Computed values

At the DFT (r2SCAN) level, Sn at the (10-11)[1-210] symmetric tilt grain boundary of hcp Ru (most stable site, one solute atom per 0.66 nm²) shows a distance from the Sn solute to the nearest Ru atom of 2.67 Å, a net atomic charge of the Sn solute (Bader) of 0.63 e and a Sn solute Voronoi volume of 15.2 Å3.